Computed values

With r²SCAN, we obtain for La$_3$Co$_4$Ni$_{11}$ (No. 65) a shear modulus μ of 53 GPa and a tensile modulus of 141 GPa.
With r²SCAN, we obtain for MnPt2 (I41/amd) a highest magnetic moment on any atom of 4.06 Bohr magnetons, a magnetisation μ$_{0M}$ of 0.00 T, an absolute value of the spin polarization at E$_F$ of 0.00 % and a ferromagnetic stabilization energy relative to the lowest competing magnetic order of -94 meV per magnetic atom.
With r²SCAN, we obtain for triiron boride (Fe$_3$B) (No. 86) a magnetic moment per atom of 1.8 μB per atom.
Calculations on TaCoB$_2$ (No. 62) with r²SCAN yield a B$_0$ of 314 GPa.